orthorhombic GeSe (100)/tetragonal CdSnAs2 (110) interface by r2SCAN+rVV10 => W_sep 0.377 J m-2, shortest interfacial contact distance 2.67 Å, interfacial dipole -0.114 eV
Pm-3m BaSnO3(110) on I-42d CdGeAs2(110) by r2SCAN+rVV10 => W_sep 1.24 J m-2, shortest interfacial contact distance 1.84 Å, interfacial dipole -0.497 eV
cubic Pt (111)/hexagonal AlN (11-20) interface by r2SCAN+rVV10 (remark: this method failed a lab check: work of separation) => W_sep 2.93 J m-2
trigonal CaZn2As2 (10-11) deposited on tetragonal Ca2ZnN2 (110) by r2SCAN+rVV10 with HSE06 band edges => barrier height for holes going from CaZn2As2 to Ca2ZnN2 1.06 eV, barrier height for electrons going from Ca2ZnN2 to CaZn2As2 0.674 eV